Within r2SCAN, Ba2 O5 Sc2 [P4/mmm] is found to have a conduction-band effective mass of 0.73 m_e.